Computed values

formula, theory, remark, result
"film of CaF2(110) (Fm-3m) on BaO(100) (Fm-3m), fit 2", r²SCAN+rVV10 with HSE06 band edges, -, valence-band edge of CaF2 above that of BaO -4.42 eV; conduction-band edge of CaF2 above that of BaO 1.84 eV
K3OI(100) (Pm-3m)/HfO2(110) (Fm-3m), r²SCAN+rVV10, -, work of interfacial separation 1.74 J m⁻²; shortest nearest-neighbor distance across the interface 2.03 Å; interface dipole -3.58 eV
MoS2(0001) (R3m)/AlInAs2(112) (P-4m2) [zincblende (110)], r²SCAN+rVV10, -, work of interfacial separation 0.248 J m⁻²; shortest nearest-neighbor distance across the interface 3.31 Å; interface dipole 0.133 eV
Cu(100) (Fm-3m)/Sr2Si(001) (Pnma), r²SCAN+rVV10, this method failed a lab check: work of separation, work of interfacial separation 1.66 J m⁻²